First-principles data

crystal & space group & functional & result \\
\hline
orthorhombic Hf3Zr2In & No. 65 & r2SCAN & electrons per atom (filled shells, Hf 5d) 3.0; band centre from the Fermi level (filled shells, Hf 5d) -1.49 eV; electrons per atom (filled shells, Zr 4d) 3.1; band centre from the Fermi level (filled shells, Zr 4d) -1.49 eV; electrons per atom (filled shells, In 5s) 1.1; band centre from the Fermi level (filled shells, In 5s) -6.35 eV \\
orthorhombic Ta2Pd3Se8 & No. 55 & r2SCAN & electron mass (along c) 0.31 m_e; electron mass (along a) 0.62 m_e; electron mass (along b) 2.3 m_e \\
NbRuRhZn & F-43m & r2SCAN & unscreened plasma energy of free electrons 1.83 eV; lowest plasmon 15.49 eV; sunlight absorbed by an opaque piece 44 %; daylight through a 10 nm film 15 %; mean interband ε2 from 800 to 2500 nm 32 \\
KTlUBr6 & P-31c & r2SCAN+U & magnetic moment 0.22 μB/atom \\
monoclinic KInS2 & No. 15 & r2SCAN+rVV10 shifted to the HSE06 gap & onset of direct absorption at 1 per μm 3.27 eV; calculated onset above band gap 0.03 eV; onset of direct absorption at 10 per μm 3.99 eV; direct absorption at 589 nm 0.00 per μm; efficiency of an ideal solar cell 0.5 μm thick by direct absorption 2.3 % \\
Sr2ScTaS6 & P21/c & HSE06 & calculated band gap 1.73 eV \\
triclinic Ag2InPaI8 & No. 2 & r2SCAN+rVV10 & field gradient Vzz (Ag) -6.66 ×10²¹ V/m²; field gradient's asymmetry (Ag) 0.98; field gradient Vzz (In) -4.67 ×10²¹ V/m²; field gradient's asymmetry (In) 0.69; quadrupole coupling size (In) 87.2 MHz; highest NQR line (In) 14.0 MHz \\
CsKPb2Cl6 & R3 & r2SCAN+rVV10 & mean Bader charge (Cs) 0.88 e; mean Bader charge (K) 0.88 e; mean Bader charge (Pb) 1.33 e; mean Bader charge (Cl) -0.74 e \\